Calculated properties

β-FeB4O7 was studied in HSE12 (remark: doubtful), where its calculated max. energy gap near EF equals 4.930 eV.
a (11-20)-oriented BaCaPt2Ga2 surface (P-3m1) (8.8 Å thick) was studied in r2SCAN, where its mean density of states in a window of roughly ±0.2 eV centred on EF equals 0.490 states/eV per atom.